Simulation summary

HSE run on tetragonal F2Mg, point defect Li_Mg, each chemical potential set to the energy per atom of the pure element (remark: not checked against measurements) finished: E_form (EF at midgap) = 3.01 eV, stable charge state q at midgap EF = -1 e, E_f(q = 0, EF = E_VBM) = 6.83 eV, E_f(q = -1, EF = E_VBM) = 7.74 eV
RPBE run on fcc Ir (Fm-3m), Ir vacancy (V_Ir) diffusion, path: a nearest-neighbour hop (remark: the same calculation in PBEsol missed its lab check) finished: migration volume ΔVm = ∂Em/∂P = 3.6 Å3, dE_m/dε for in-plane biaxial strain, (111) plane (ε > 0 in tension, min. over orientations) = -148 meV/%, biaxial strain sensitivity of the activation energy for migration, (111) plane, tension positive, signed maximum over orientations = -78 meV/%, lower limit over orientations of the slope of hopping barrier versus tensile strain, uniaxial loading along [100] = -179 meV/%, (∂Em/∂ε)_max over orientations, uniaxial stress along [100], tension positive = 39 meV/%
ωB97M-V//ωB97X-D3(BJ) run on C2H4⁺ + HfCl4 + 2e⁻ fragmentation channel of gas-phase HfCl4(C2H4) under electron impact (remark: not checked against measurements) finished: reaction threshold energy from thermochemistry at 0 K = 10.44 eV
LAK on r2SCAN geometries run on In-Ga-Zn oxide (amorphous, 1:1:2 metal atomic ratio), Ga atom (bonded to 4 O at 1.81 to 1.89 Å) (the lower in coupling of 2 such), pristine, quenched model 2 (remark: such values missed their lab check; a learned potential made the glass) finished: nuclear quadrupole coupling constant C_Q of ⁷¹Ga = -12.6 MHz
r²SCAN run on the Σ3 (552)/(112)[1-10] asymmetric tilt grain boundary in fcc Cu (remark: this method missed its lab check) finished: grain-boundary energy γGB = 0.318 J m⁻², interfacial excess volume per unit area = 0.10 Å
r²SCAN run on a-InGaO (In:Ga = 2:1), In atom (bonded to 5 O at 2.06 to 2.22 Å), pristine, quenched model 2 (remark: such values missed their lab check, which had only other elements; a learned potential made the glass) finished: C_Q(¹¹⁵In) = 203 MHz, quadrupolar asymmetry parameter ηQ = 0.30
r2SCAN+rVV10//rev-vdW-DF2 run on reaction Ru(cymene)(chd)* → Ru(chd)* + cymene* on Ru(0001) precovered with 0.6 cymene per nm², 1.59 nm² cell, chd: 1,3-cyclohexadiene, cymene: p-cymene (remark: the same calculation in rev-vdW-DF2 missed its lab check on clean surfaces' barriers; the barrier may be too high, as the path starts above the reactants' lowest state; any barrier to entering the layer is left out) finished: saddle-point energy with respect to the gaseous reactant = -0.95 eV
LC-ωPBE-D3(BJ)/SMD//B3LYP-D4 run on oxidation of the Ge–H bond in GeF3-H by HO2⁻ in water, 3 additional explicit water molecules, 1 M etchant, stepwise oxidation (remark: this method missed its lab check; ωB97M-V's barriers for Ge and SiGe are far above those from measured etch rates) finished: largest free energy barrier at 25 °C measured from the reactants or any preceding on- or off-pathway minimum = 133.9 kJ mol⁻¹, log10(k_Eyring/s⁻¹) per bond at 25 °C with 1 mol/L etchant = -10.7
r2SCAN+rVV10 + harmonic transition-state theory on rescaled rev-vdW-DF2 geometries and vibrations run on B diffusion away from the bulk at the Al-terminated RuAl(100) surface, 1.4 B nm⁻², initial state: lowest-energy site 2.15–4.3 Å deep, final state: lowest-energy site ≤ 2.15 Å deep (remark: not checked against measurements) finished: rate constant at 200 °C expressed as log₁₀(k/s⁻¹) = 0.7, rate constant at 300 °C expressed as log₁₀(k/s⁻¹) = 2.9, rate constant at 400 °C expressed as log₁₀(k/s⁻¹) = 4.4
r²SCAN run on TiAl3 (I4/mmm), La migration by the vacancy mechanism, on Al's site, paired with a vacancy of Al (remark: not checked against measurements; activation energies built on it missed their lab check) finished: migration barrier within the (001) plane = 2.18 eV, upper bound on the 3D migration barrier = 2.76 eV, E_saddle,max (solute hops) − E_min (solute–vacancy pair) = 2.18 eV
PW6B95-D3(BJ)//ωB97X-D3(BJ) run on homogeneous gas reaction in which SiF4 and AlH(CH3)2 swap ligands to yield SiHF3 and Al(CH3)2F (remark: not checked against measurements) finished: 298 K reaction enthalpy = -54.2 kJ mol⁻¹
r2SCAN+rVV10 run on a-MoO3 surface (4.1 OH nm⁻²) representing the native oxide of molybdenum, reaction SiMe2(NMe2)2 → SiC6H18N2(H)* (in which the surface's O-H bond parts, with what it took from the surface in brackets; SiMe2(NMe2)2 = bis(dimethylamino)dimethylsilane), 1.46 nm² supercell (remark: one patch of a glass that a learned potential made) finished: length of the new N-H bond in the product = 1.05 Å
r²SCAN run on ZB AsGa, V_As-N_As associate, lowest-energy configuration for each charge state (remark: one charge would lose its carrier to a band) finished: transition level (3+/1+) above Ev = -0.17 eV, pressure coefficient of the energy separation from the VBM up to the (+3/+1) level = -99 meV/GPa, pressure coefficient of EC − ε(+3/+1) = 209 meV/GPa
rev-vdW-DF2//r2SCAN+rVV10 run on amorphous HfO2 with 6.7 OH per 100 Å² of surface, reaction Hf(NMe2)4 → HfC8H24N4(H)* (in which the surface's O-H bond parts, with what it took from the surface in brackets; Hf(NMe2)4 = tetrakis(dimethylamido)hafnium) at a full inhibitor layer of pyrrole (bound by pyrrole + OH* → C4H4N* + H2O; 3.3 per nm²), 1.19 nm² supercell (remark: not checked against measurements; one patch of a glass that a learned potential made) finished: energy change of reaction from isolated reactants to adsorbed products = -1.52 eV
r²SCAN run on cubic Ca3Pb (Pm-3m), geometry optimized at the r²SCAN level (remark: its Fermi surface is small, so slight doping could change this greatly; it has a gap, or nearly one, in some functional, so may be no metal; the lattice has imaginary phonons at 295 K in one or more functionals) finished: specific Sharvin conductance, (001) plane = 0.0132 ×10¹⁵ S/m², specific Sharvin conductance, (110) plane = 0.0135 ×10¹⁵ S/m², specific Sharvin conductance, (111) plane = 0.0136 ×10¹⁵ S/m²
r2SCAN with semicore states run on low-density amorphous structure of InGaZnO4 at 5.24 grams per cubic centimetre, O atom (bonded to 1 In and 3 Zn at 1.97 to 2.22 Å), pristine, quenched model 8 (remark: such values missed their lab check; a learned potential made the glass) finished: ¹⁷O C_Q = -1.91 MHz
HSE run on alpha-Ga2O3, point defect Cl_i (remark: a lower state may be missing; the guest may have taken a host atom's site; a further charge may be stable; this method missed its lab check) finished: lowest stable charge state = -1 e
transition-state theory on r2SCAN+rVV10 run on amorphous hydrogenated carbon (a-C:H) containing 36 at.% hydrogen (C96H54 model), one Ar atom, one cell's permeation bottleneck, inside a ring of 24 C, center 1.72 Å from the nearest original glass atom position, tightest contact 2.09 Å from Ar to H (remark: not checked against measurements; the glass is a bond-switching model; uncertain by an order of magnitude or more; a real film may be far more permeable) finished: log_10 of the 25 °C dilute-gas permeability through that cell, expressed in mol s⁻¹ m⁻¹ Pa⁻¹ = -41.2, log_10 of the 200 °C dilute-gas permeability through that cell, expressed in mol s⁻¹ m⁻¹ Pa⁻¹ = -31.1, log_10 of the 400 °C dilute-gas permeability through that cell, expressed in mol s⁻¹ m⁻¹ Pa⁻¹ = -26.0
HSE06-D3(BJ)//r2SCAN+rVV10 run on H-Si(100) surface (2×1, 1 H on each dimer atom), etch step (*Si)2(*SiH)SiF + HF(g) → (*Si)(*SiH)SiF2 + *SiH (HF breaking the Si-Si back bond; doped with As; As in place of a subsurface Si, two bonds from the site), 1.18 nm² surface cell (remark: a state is metallic, and so sensitive to the k-mesh; for very heavy doping, and the dopant's effect is uncertain by about 0.1 eV; its electronic state is in doubt; its k-points omit Γ, so the gap may be too wide) finished: calculated band gap of the thin slab with adsorbed products, including surface states = 0.06 eV
PBEsol (partly with r2SCAN force constants) + T-matrix and Boltzmann transport run on zinc blende AsB, point defect C_B, +1 charge state, 1 × 10²⁰ defects per cm³, excluding phonon scattering by free carriers (remark: the same calculation in r2SCAN missed its lab check on dopants that give free carriers) finished: relative lowering of the 300 K lattice thermal conductivity = 46 %, additional thermal resistivity at 300 K = 0.69 m K/kW
harmonic transition-state theory on RPBE//rev-vdW-DF2 run on reaction Ti(CH3NCH2)(N(CH3)2)* → Ti(N(CH3)2)* + CH3NCH2* on Al-terminated γ-TiAl(110) (remark: may include the slab's own magnetism) finished: log10 of the rate constant of the forward reaction in s⁻¹ at 200 °C = -5.8, log10 of the rate constant of the forward reaction in s⁻¹ at 300 °C = -2.5, log10 of the rate constant of the forward reaction in s⁻¹ at 400 °C = -0.2, log10 kb (s⁻¹ per site, unit coverages) at 300 °C = 9.6
rev-vdW-DF2 run on F in place of one Si atom 5.4 Å below the Sc-terminated ScSi(010) surface, axes c < a < b, F relaxes off the site finished: h_F above the clean-surface top atomic plane = -4.52 Å, distance of F from the ideal lattice position = 1.07 Å, shortest F–Sc distance = 2.07 Å, net charge on fluorine (Bader partitioning) = -0.88 e, maximum host-atom displacement Δr_max = 0.19 Å
ωB97X-D3(BJ) run on gaseous MoHF4⁺, singlet, rearranged, cation of: tetrafluorohydridomolybdenum (remark: lacks the spin-orbit correction) finished: q_Hirshfeld(Mo) = 1.18 e, q_Hirshfeld(H) = 0.33 e, lowest Hirshfeld partial charge on any F atom = -0.19 e, maximum Hirshfeld atomic charge q_max(F) = -0.02 e
transition-state theory on RPBE//r2SCAN+rVV10 run on α-cristobalite SiO2(101) at a single-silanol coverage of 4.9 groups/nm², etch step (*O)SiF3 + COF2(g) → *OCOF + SiF4(g) (COF2 breaking the last Si-O back bond; once the site has reacted with 2 HF), 1.63 nm² surface cell (remark: r2SCAN+rVV10 missed its lab check on barriers) finished: log10 of the reaction rate per free site in s⁻¹ from the gas phase at 1 Torr and 25 °C = -64.8, log10 of the reaction rate per free site in s⁻¹ from the gas phase at 1 Torr and 250 °C = -37.6, log10 of the reaction rate per free site in s⁻¹ from the gas phase at 1 Torr and 600 °C = -22.9
r²SCAN run on O vacancy near the interface of SiO2 on Si0.75Ge0.25(001) strained to Si, interface 1, depth 1.8 Å into a-SiO2, 2 silicon neighbors (remark: one site in one model; shallow levels aren't counted) finished: lowest-energy charge state over the entire Si0.75Ge0.25 bandgap = 0.00 e
rev-vdW-DF2 run on CoSi2(110) slab with Co/Si termination and a CH2CHCH2 adsorbate layer, surface cell area 1.21 nm² finished: Φ(θ = 7.4 nm⁻²) = 3.76 eV, Bader net charge per adsorbed species (mean) at 7.4/nm² = -0.71 e
ωB97M-V//ωB97X-D3(BJ) run on Cl⁺ fragment ion production via e⁻ + GaCl3(C2H4) → GaCl2(C2H4) + Cl⁺ + 2e⁻ in the gas phase (remark: not checked against measurements) finished: reaction threshold energy from thermochemistry at 0 K = 17.14 eV
ωB97M-V/SMD//B3LYP-D4 with 12 explicit outer waters run on protolytic equilibrium [NbO(H2PO4)(OH)2(H2O)2] ⇌ H⁺ + [NbO(HPO4)(OH)2(H2O)]⁻ + H2O in aqueous medium, ligand, in any protonation state: phosphate (remark: this method missed its lab check; the method's mean absolute error on like measurements is 1.6 log units) finished: acidity constant pK_a at 25 °C = 5.9, ΔG° of reaction at 25 °C = 33.6 kJ mol⁻¹
r2SCAN+rVV10 run on β-Si3N4(0001) surface terminated with 6.0 NH2 and 6.0 NH per nm², band of the symmetric N-H stretch of weakly hydrogen-bonded NH2 bonded to Si (2 modes per cell) at the reacting site after the step N-H* + Hf(MeCp)2Me(OMe) → N-Hf(MeCp)2(OMe)* + CH4, cell area 1.5 nm² (remark: such values missed their lab check in r2SCAN+rVV10; the product may have lower forms; rough for a hydrogen-bonded group) finished: band position with Morse anharmonic correction = 3328 cm⁻¹
GGA-PBEsol run on rutile-phase TiO2 with 1 substitutional Zr on the Ti sublattice per 8-formula-unit supercell, stress-free, space group C2/m, the ideal rutile cell's axes a ≤ b, single domain at 0 K and fixed strain (remark: the same calculation in r2SCAN+rVV10 missed its lab check; undoped rutile TiO2 comes out much too soft) finished: εr along c between E = −1 and +1 MV/cm = 250, electric-field-induced polarisation in the c direction at 1 MV/cm = 22.08 μC/cm2, energy-storage density W at E = 1 MV/cm (E ∥ c) = 9.94 J/cm³
optB88-vdW//rev-vdW-DF2 run on CH3N(C)CHCHN(CH2)CH2 adsorbed at the Ni-terminated (100) face of δ-Ni2Si, with axes b < a < c (remark: the same calculation in rev-vdW-DF2 missed its lab check) finished: E_form (ref. CH4(g), NH3(g), H2(g)) = 7.42 eV
r2SCAN+rVV10 run on Mo_3 on O-terminated TiN(111), O filling every site of the next N layer, not reacted with the substrate (remark: this method missed its lab check; an idealized termination) finished: energy of the heaped or upright form less the flat-lying form = 0.15 eV